{"compound": "rhombohedral VB₃", "space_group": "R-3m, #166", "system": "-0.8% axial strain in the [1-100] direction", "method": "DFT (PBEsol)", "V/N [Å³ per atom]": 7.6}